Computed values

Zr2Sn2S5Se3 [P3m1] by PBE0 => calculated width of the largest electronic gap close to E_F 1.954 eV, calculated E_gap (HOMO-LUMO) 1.954 eV
Rh₈La₃Sr [R3m, rhombohedral], neutral lanthanum monovacancy (V_La) (next to 4 La and 12 Rh), 36 atoms per supercell by r²SCAN => electronic density of states near the Fermi level (within about 0.4 eV) 0.840 states/eV per atom
Ti2Ni2Sn [P42/mnm] by LDA => calculated band gap E_g 0.00 eV
MgNiSi [I4/mmm] by r²SCAN => lattice constant a 3.898 Å, cell parameter along the c axis 11.81 Å